Simulation summary

ωB97M-V/SMD//B3LYP-D4 predicts that the intermediate in the aqueous cleavage of the Si-O bond of Si(OH)3-OSn(OH)3 (a cluster model of a silicate of Sn) by water (3 further explicit waters, in pure water, associative path; at this point: adduct) has a Wiberg bond order (WBO) of the silicon–oxygen bond to the leaving group of 0.42, an IAO charge on the central Si atom of 1.88 e and a partial charge on the leaving oxygen from intrinsic atomic orbital analysis of -0.84 e.
scalar-relativistic r2SCAN predicts that the H–Mo pair (neutral atoms, isolated) (lowest electronic state found, classical scattering by the repulsive part of the potential, Mo striking H at rest, by laboratory energy) (remark: not checked against measurements) has a stopping cross section due to elastic nuclear collisions at 9619 eV of 216 eV Å², a stopping cross section due to elastic nuclear collisions at 28857 eV of 304 eV Å², a stopping cross section due to elastic nuclear collisions at 96188 eV of 341 eV Å² and a stopping cross section due to elastic nuclear collisions at 288565 eV of 323 eV Å².
PBEsol predicts that Ag<sub>2</sub>BaSn<sub>2</sub> (I4/mmm) (r2SCAN structure) has a ballistic conductance per unit area across the (001) plane of 0.518 ×10¹⁵ S/m², a ballistic conductance per unit area across the (100) plane of 0.410 ×10¹⁵ S/m², a ballistic conductance per unit area across the (110) plane of 0.406 ×10¹⁵ S/m², a ballistic conductance per unit area across the (101) plane of 0.430 ×10¹⁵ S/m² and a ballistic conductance per unit area across the (111) plane of 0.417 ×10¹⁵ S/m².
scalar-relativistic r2SCAN gives the Co–Sr pair (neutral atoms, isolated) (lowest electronic state found, spin-unrestricted) (remark: spin-contaminated, so the true ground state's may differ) a difference between the numbers of majority- and minority-spin electrons at 0.6 Å of 1, a difference between the numbers of majority- and minority-spin electrons at 2 Å of 1 and a difference between the numbers of majority- and minority-spin electrons at 2.2 Å of 1.
PBEsol ΔSCF on r2SCAN geometries predicts that a complex of a substitutional silicon impurity at the zinc site and a substitutional lithium impurity at the zinc site in ZnO (zinc oxide) (charge +1, atom: Si with 4 O at 1.64 to 1.67 Å, part of the defect) (remark: such values missed their lab check; the frozen core may make Si's shifts 10 to 20% too large) has a Si 2p core-level shift with respect to Si_Zn in the +2 charge state of -0.46 eV.
HSE06 ΔSCF on r2SCAN+rVV10 geometries predicts that a C atom (in a molecule with no bond to the surface; bonded to H and 2 N; C-N 1.32 to 1.36 Å) of intact adsorbed 1,2,4-triazole on amorphous SiO<sub>2</sub> surface at a coverage of 4.1 OH per nm² (coverage 0.69 per nm²) (remark: not checked against measurements; one small patch, and a learned potential made the glass; the surface is metastable, as it has a lower form) has a core-level C 1s binding-energy shift (relative to C bonded to H and 2 N in gaseous triazole, 1.32 and 1.36 Å from its heavy neighbours) of 0.22 eV.
r2SCAN on r2SCAN+rVV10 geometries gives La-for-Hf substitution at the (010)-plane 180° ferroelectric domain wall in o-phase (Pca2_1) Hf<sub>0.5</sub>Zr<sub>0.5</sub>O<sub>2</sub> (with the tetragonal pattern kept and the polar layers in register, cations ordered in planes that alternate along c, at -2% biaxial strain across the polar axis, charge -1, defect at (0, 0, 0) of the non-polar parent's cell, one defect per 53 Å² of wall, wall moving with oxygen staying in its cation tetrahedron) (remark: not checked against measurements; the periodic cell distorts the wall's potential step; a lower state, in which the wall leaves or distant rows reverse, isn't counted; corrected for a drift in the clean cell's energy; uncorrected for its images' field, which can attract the wall) an energy barrier for the domain wall to step through the defect in the easier direction of 0.163 eV and a barrier to the wall stepping through the defect in the less favorable direction of 0.192 eV.
r2SCAN+rVV10 gives the reaction HfCl4 → HfCl3* + Cl* (dissociative adsorption) on clean (111) surface of Cu (0.88 nm² cell) (remark: this method missed its lab check on barriers) an activation energy from the adsorbed state of 0.13 eV, a transition state energy with respect to the isolated reactants of -1.11 eV, a reverse activation energy of 0.04 eV and an E<sub>a</sub>,overall (largest energy increase from any state to a later one) of 0.13 eV.
r2SCAN molecular dynamics predicts that one impact of a neutral 50 eV Ar atom on bare Si(100) p(2x2) slab with tilted dimers (incident at 55° from the normal, on a line that passes 0.80 Å from Si at the top and 1.31 Å from Si 1.4 Å below the top, slab at 0 K, depths below the host's highest atom, negative above it) (remark: one trajectory, not a mean) has a kinetic energy carried by the projectile 0.8 fs into the trajectory of 50.02 eV, a kinetic energy carried by the projectile 5 fs into the trajectory of 49.86 eV, a kinetic energy carried by the projectile 9.2 fs into the trajectory of 49.00 eV, a kinetic energy carried by the projectile 13.5 fs into the trajectory of 46.41 eV, a kinetic energy carried by the projectile 18 fs into the trajectory of 35.59 eV and a kinetic energy carried by the projectile 19 fs into the trajectory of 31.73 eV.
r2SCAN+rVV10 gives a free-standing ZrO<sub>2</sub> slab (parent phase: antipolar orthorhombic Pbca, orientation: (201), cation layers: 5) (indexed on a 10.1 × 5.3 × 5.1 Å cell, bare) (remark: not checked against measurements; it may have no barrier to the lower form; only metastable) a size of the in-plane polar shift between the cation and anion sublattices in the middle of the film of 0.069 angstrom and an out-of-plane cation–anion polar displacement magnitude δ<sub>⊥</sub> at the film center of 0.009 angstrom.
LDA on r2SCAN+rVV10 geometries predicts that an unsupported (001) nanosheet comprising 6 cationic layers of orthorhombic Pca21-HfO<sub>2</sub> (polar axis c, in-plane lattice relaxed, with areas as cut, bare, faces named by its polarization as cut) (remark: not checked against measurements; the film left that phase as it relaxed, and what it became depends on the search) has a surface excess energy per unit area relative to the parent crystal, averaged over both sides of 1.590 J m-2, a total energy relative to the bulk m-phase (P21/c) of 482.0 meV per cation and a vacuum level (VL) offset of the +P face with respect to the −P face of 0.00 eV.
RPBE gives 2-atom W cluster on the TiN(111) surface terminated with a monolayer of F substituting for the next N layer (lowest form found, unreacted with the surface) (remark: the same calculation in r2SCAN+rVV10 missed its lab check; rests on an intact structure that is metastable against reacting with the surface; a cluster changed between flat and heaped in this method; an idealized termination; the flat form isn't level) an E<sub>b</sub> = [n E<sub>adatom</sub>/slab − E<sub>cluster</sub>/slab − (n − 1) E<sub>slab</sub>]/n of 2.21 eV, an E_(N−1) + E<sub>1</sub> − E<sub>N</sub> (adsorbed clusters and isolated adatom) of 4.41 eV, an energy per atom above the bulk-metal reference of 5.42 eV and a mean adsorption energy per atom relative to free atoms (positive = exothermic) of 2.24 eV.